Computed values

Calculations on a Fe2CoPt3(0 1 0) slab in Cmmm (17.0 Å film) with DFT-r2SCAN yield a magnetic moment of 1.6 μB per atom.
Calculations on ordered Mn3Si0.75Ge0.25 in Pm-3m with DFT-HSE06 (remark: doubtful: the run may have ended in a false, metastable or unconverged electronic or spin state) yield a magnetic moment of 0.8 μB per atom.
Calculations on a Ru3Rh3Co2(11-20) slab in R-3m (5.3 Å film) with DFT-r2SCAN (remark: doubtful) yield a magnetic moment of 0.9 μB per atom.
Calculations on a (10-11)-oriented film of VSn (about 8 Å thick, with Pb for the outermost Sn) with DFT-PBEsol yield a magnetic moment of 0.0 μB per atom.
With DFT-r2SCAN, we obtain for a (101) film of Ti3MoCo2 (about 9 Å thick ({310} on the underlying cubic axes), with Ir for the outermost Co) a magnetic moment of 0.3 μB per atom.
With DFT-PBEsol, we obtain for the (100) surface of Nb4CrN5 in I4/m (6.9 Å film) a magnetic moment of 0.3 μB per atom.
With DFT-r2SCAN, we obtain for a V4SbSe8(0 0 1) slab in F-43m (5.1 Å film) a magnetic moment of 0.6 μB per atom.
Calculations on a MoCo5(10-10) slab in P-62m (3.8 Å film) with DFT-HSE06 yield a magnetic moment of 1.8 μB per atom.
With optPBE-vdW, we obtain for the (110) surface of Ir4Rh5Ni in P4/mmm (7.6 Å film) a magnetic moment of 0.0 μB per atom.
Calculations on a GdHg(1 1 0) slab in Pm-3m (7.8 Å film) with DFT-r2SCAN yield a magnetic moment of 4.0 μB per atom.
Calculations on a (0 0 1)-oriented surface of FeNb2O6 (ferrous niobate) in C2/m (11.9 Å film) with DFT-PBEsol yield a magnetic moment of 0.4 μB per atom.
With DFT-PBEsol, we obtain for MnRu3Ga2 in P2/m a magnetic moment of 0.4 μB per atom.